Task: estimate the DD-PBE0 on HSE06 geometries result for Ga on Si's site next to interstitial Na in α-quartz SiO2 (P3221) (charge +1, spin 1/2, about C1 symmetry, nucleus: Na with 6 O at 2.18 to 2.58 Å, part of the defect, 3.47 Å from the atom with the most spin) (remark: HSE06, which gave the structure, may spread the hole too far; the isotropic part lacks core polarization).
Answer: a_iso(²³Na) 0.00 MHz and ²³Na axial hyperfine parameter b (with A∥ = a + 2b) 0.43 MHz

Q: What does HSE06 ΔSCF on r2SCAN geometries give for the Si–Sb complex (Si_Ge–Sb_Ge) in diamond-cubic germanium (Fd3̄m, #227) (at the measured lattice, charge +1, atom: Si with 3 Ge at 2.40 Å and 1 Sb at 2.58 Å, part of the defect) (remark: such values missed their lab check; one k-point can split like atoms by about 0.3 eV; the frozen core may make Si's shifts 10 to 20% too large)?
A: The Si 2p XPS chemical shift vs. Si on the Ge site (q = 0) is 0.44 eV.

Task: estimate the DFT-HSE06 result for a Ni interstitial defect (Niᵢ) in 4H-silicon carbide (P6₃mc, #186) (4H polytype, charge +1, 1 unpaired electron(s)) (remark: rough, as its electronic state depends on the k-points).
Answer: d_NN(Ni–C) 1.91 Å, Ni–C stretching force constant for the nearest C atom 10.1 eV/Å², interatomic distance r(Ni–C) to the 2nd through 3rd closest C atoms 1.93 Å, radial force constant k_r between Ni and each of the 2nd to 3rd closest neighbouring C atoms 11.3 eV/Å², Ni–C distance (4th nearest C atom) 2.05 Å and Ni–C stretching force constant for the 4th nearest C atom 6.6 eV/Å²

Q: What does LAK on r2SCAN geometries give for GaSb (F-43m) at a substitutional Te doping level of 5.5×10²⁰ cm⁻³ (Sb-site dopant fraction x = 3.12%) (periodic impurity array (q = 0), undoped r2SCAN+rVV10 latt. params., w/o SOC) (remark: not checked against measurements)?
A: The calculated band gap of the pristine host is 0.762 eV.

Task: estimate the r2SCAN+rVV10 result for a 5-atom Pd cluster on hydroxylated monoclinic HfO2(-111), with 2.3 terminal OH and 2.3 bridging OH per nm² (lowest form found, unreacted with the surface) (remark: this method missed its lab check).
Answer: E_b = [n E_adatom/slab − E_cluster/slab − (n − 1) E_slab]/n 0.16 eV, average binding energy per atom of the supported cluster, free-atom reference (positive = bound) 2.89 eV and energy required to break up into separate 3- and 2-atom clusters on the surface 1.59 eV

Q: What does optB88-vdW on rev-vdW-DF2 geometries give for an ordered monolayer of the thiol C12H10S (R-SH → RS* + ½ H2, R = biphenyl-4-yl) on bare Rh(111) (3.22 molecules per nm², 1 per cell) (remark: not checked against measurements; noisy by about 0.05 eV)?
A: The WF of the uncoated surface is 5.46 eV.

Task: estimate the RPBE result for Ru occupying Si sites at the coincidence-lattice interface of tetragonal WSi₂(110) against Ti-terminated TiN(111) (area per solute 0.71 nm², supercell with 4:9 surface cells, rotation angle 0.2°, in-plane strains in TiN of 1.2% and 0.4%) (remark: the same calculation in r2SCAN missed its lab check; an idealized interface, with no sites tried inside the TiN; the conductor would break within itself first).
Answer: Rice-Wang change in cleavage work per impurity atom (negative when embrittling), impurity left on the TiN side of the cleaved interface 0.63 eV

Task: estimate the LC-ωPBE-D3(BJ)/SMD//B3LYP-D4 result for the oxidation of the Ge–Si bond in the SiGe cluster model GeH₂F-SiH₃ by H₂O₂ in aqueous solution (3 additional explicit water molecules, 1 M etchant, stepwise oxidation, alternative to the lowest pathway found) (remark: this method missed its lab check; ωB97M-V's barriers for Ge and SiGe are far above those from measured etch rates).
Answer: ΔG‡ at 25 °C (maximum rise in G from the reactants or any prior minimum) 137.8 kJ mol⁻¹

Task: estimate the B3LYP-D4/C-PCM result for the first transition state in the aqueous cleavage of the Si-O bond of Si(OH)2-O in the ring Si(OH)2O(SiH2O) (a cluster model of strained SiO2) by HF2⁻ with NH4⁺ (3 further explicit waters, etchant at 1 mol/L, its parts already together, associative path; at this point: Si-F forms and H transfer).
Answer: interatomic distance r(Si-O) for the bond to the departing group 1.706 Å, imaginary frequency (absolute value) 158 1/cm, bond-forming Si–F distance 2.285 Å and ∠(forming bond, bond to LG) 78 deg

Q: What does r2SCAN+rVV10 give for polar orthorhombic (Pca21) HfO2 with In on 6.25% of the cation sites and compensating vacancies on 1.56% of the O sites ((111) film at -2% biaxial strain, one quasi-random Hf30In2O63 cell, uniform polarization reversal through the tetragonal structure) (remark: the tetragonal structure is distorted)?
A: The mean anion displacement relative to the cations is 0.560 Å and the path-averaged Z* per anion is -1.96 e.

Q: What does one-shot HSE06 on r2SCAN+rVV10 orbitals and geometries give for a freestanding ZrO₂ membrane with (111) faces and 5 cation layers, derived from the polar oIII polymorph (Pca2_1) (polar along c, each face carrying 1 HCl per 46 Å² surface cell) (remark: this method missed its lab check; it may have no barrier to the lower form; sensitive to the arrangement of H; only metastable; the k-mesh can miss a band edge)?
A: The bulk-referenced IP on the positive side of the polarization is 8.28 eV.

Task: estimate the DFT-r2SCAN result for the Ti_Mo–P_Mo defect pair in cubic molybdenum (Mo) (Im3̄m, #229) (108-atom host supercell).
Answer: pair separation r(Ti–P) for the most stable structure identified 3.03 Å

Task: estimate the r2SCAN on HSE06 geometries result for the vacancy–Sc complex (V_Al–Sc_Al) in wurtzite aluminum nitride (P6₃mc, #186) (charge -1, spin 1, about Cs symmetry, nucleus: N with 2 Al at 1.79 Å and 1 Sc at 1.96 Å, 3.29 Å from the atom with the most spin).
Answer: ¹⁴N nuclear quadrupole coupling constant -1.59 MHz and ∫(ρ↑ − ρ↓) dV over the atom's Voronoi cell 0.167 electrons

Q: What does binary-encounter-Bethe (BEB) theory on Hartree-Fock orbitals with an ωB97M-V threshold give for gaseous Ru(acac)2(cod) (name: bis(acetylacetonato)(1,5-cyclooctadiene)ruthenium) (remark: not checked against measurements)?
A: The total electron-impact ionization cross section at 8 eV is 0.286 Å², the total electron-impact ionization cross section at 10 eV is 1.05 Å², the total electron-impact ionization cross section at 12 eV is 2.79 Å², the total electron-impact ionization cross section at 15 eV is 6.89 Å², the total electron-impact ionization cross section at 20 eV is 17.2 Å² and the total electron-impact ionization cross section at 30 eV is 33.7 Å².

Q: What does HSE06 on r2SCAN geometries give for an O atom (bonded to 3 In and 1 Zn; 3.70 Å from the defect) at an O vacancy (charge +2; the missing O was bonded to 3 In and 1 Zn; nearest metals In at 2.0 Å, Zn at 2.4 Å, In at 2.5 Å, In at 2.6 Å and Zn at 3.2 Å) in amorphous In-Zn oxide (In:Zn = 2:1) (remark: such values missed their lab check; a learned potential made the glass; the sign means little, as η is near 1)?
A: The ¹⁷O quadrupolar coupling constant C_Q is -2.10 MHz.

Task: estimate the ωB97M-V//ωB97X-D3(BJ) result for the product complex of the vapor-phase ligand redistribution RuCl₄ + Al(C₂H₅)₃ → Ru(C₂H₅)Cl₃ + Al(C₂H₅)₂Cl (total electron spin 0) (remark: not checked against measurements; a ground state's spin is unsure).
Answer: enthalpy relative to the separated reactants at 298 K -271.9 kJ mol⁻¹

Task: estimate the r2SCAN molecular dynamics result for a recoiling W atom in WSe2 (2H polytype, bonded to 6 Se, 150-atom cell at 0 K, at r2SCAN+rVV10's lattice, kicked about 3° off [10-10], 65° from pointing at a bonded neighbour, on a line that passes 1.5 Å from the W atom 2.9 Å ahead, one trajectory after a recoil of 29.7 eV).
Answer: PKA displacement at t = 9.12 fs 0.50 Å, PKA displacement at t = 13.35 fs 0.73 Å, PKA displacement at t = 20.03 fs 1.06 Å, PKA displacement at t = 29.56 fs 1.50 Å, PKA displacement at t = 44.22 fs 2.04 Å and PKA displacement at t = 65.75 fs 2.43 Å

Task: estimate the HSE06-D3(BJ)//r2SCAN+rVV10 result for the reaction SiHCl2* → SiHCl* + Cl* (decomposition of an adsorbed fragment; the group's Cl moves to a surface Ge atom that is three or more bonds from its site, and its Si atom bonds to a surface Ge atom that is two bonds from its site) at the two atoms of one dimer (Ge-SiHCl2 and Ge-H) on Si(001) 2×1 surface with the first layer replaced by Ge, without co-adsorbates (2.36 nm² surface cell) (remark: not checked against measurements; the reference surface relaxed to a lower form).
Answer: reaction energy ΔE 0.42 eV and ΔE_r (product at best site found) -0.01 eV

Task: estimate the r2SCAN ΔSCF on r2SCAN+rVV10 geometries result for a C atom (in C5H15N2Si; bonded to 3 H and N; one of 4 alike) of reacted SiMe2(NMe2)2 (split into C5H15N2Si (on W) and CH3 (on W)) on adsorbate-free W(110) (coverage = 0.88/nm2) (remark: not checked against measurements; other products may be lower; the hole is probably overscreened in this small cell; a charge-transfer final state, so the main line may lie higher).
Answer: vacuum-referenced C 1s binding-energy shift (work function of the adsorbate-free surface added) vs. gas-phase SiMe2(NMe2)2 (C bonded to 3 H and N) -0.04 eV

Q: What does DFT-r2SCAN give for an O atom (bonded to 1 In and 2 Ga; 2.96 Å from the defect) at an O vacancy holding one H (charge -1; as H on metal; the missing O was bonded to 1 In and 3 Zn; nearest metals In at 1.6 Å, Zn at 2.0 Å, Zn at 2.0 Å, Zn at 2.2 Å and Zn at 3.1 Å) in In-Ga-Zn oxide (amorphous, 2:1:3 metal atomic ratio) (remark: such values missed their lab check; a learned potential made the glass; it may ionize in a larger cell; metals trap two of the electrons, and in HSE06 such forms are almost never as stable as charge +1)?
A: The ¹⁷O quadrupolar coupling constant C_Q is 4.37 MHz and the electric field gradient asymmetry parameter is 0.38.

Task: estimate the r2SCAN+rVV10 result for Mg on the Hf sublattice at the 180° domain boundary on (010) in polar orthorhombic HfO₂ (Pca2_1, No. 29) (tetragonal motif maintained across the boundary, polar layers not offset, defect with charge -2 at (0, 0, 0) in the paraelectric parent cell, 53 Å² of boundary per defect, boundary motion via O ions shifting inside their own cation tetrahedra) (remark: not checked against measurements; uncorrected for its images' field, which can attract the wall).
Answer: ΔE‡ of the domain-wall step through the defect, easier direction 0.166 eV, ΔE‡ of the domain-wall step through the defect, harder direction 0.371 eV, overall migration barrier of the domain wall past the defect in the easier direction 0.467 eV and maximum cumulative energy rise as the domain wall passes the defect, harder direction 0.480 eV

Task: estimate the DFT-HSE06 result for an O vacancy near the interface of orthorhombic HfO2(100) on amorphous SiO2 (3.0 Å into the orthorhombic HfO2 from interface 2, at a site bonded to 4 Hf) (remark: one site in one model; a metastable level; this method missed its lab check).
Answer: (0/-1) charge transition level above the VBM of amorphous SiO₂ 5.77 eV, E_c − E(0/-1), amorphous SiO₂ 1.70 eV, Fermi energy, from the orthorhombic HfO₂ VBM, at which charge states -1 and -2 are equally stable 5.08 eV, (-1/-2) thermodynamic charge transition level referenced to the conduction-band minimum of orthorhombic HfO₂, positive downward 0.95 eV, (-1/-2) charge transition level above the VBM of amorphous SiO₂ 5.49 eV and E_c − E(-1/-2), amorphous SiO₂ 1.98 eV

Q: What does DFT-PBEsol give for B transport along the (101̄1)/[12̄10] symmetric tilt grain boundary in hexagonal close-packed Ru (remark: the same calculation in r2SCAN missed its lab check)?
A: The energy penalty for substitutional occupancy by B relative to its most stable state there is 0.27 eV and the energy penalty for interstitial occupancy by B relative to its most stable state there is 0.00 eV.

Task: estimate the LAK on r2SCAN geometries result for an O atom (bonded to 3 In; to 4 In without the defect; 2.90 Å from the defect) at an O vacancy with one H 2.1 Å away (charge -1; as H on metal; the missing O was bonded to 2 In and 2 Zn; the metals nearest to the vacant site are Zn at 1.7 Å, In at 2.0 Å, Zn at 2.3 Å, In at 2.6 Å and Zn at 2.6 Å) in a-InZnO (In:Zn = 1:3) (remark: such values missed their lab check; a learned potential made the glass; it may ionize in a larger cell; metals trap two of the electrons, and in HSE06 such forms are almost never as stable as charge +1).
Answer: ¹⁷O quadrupolar coupling constant C_Q 4.02 MHz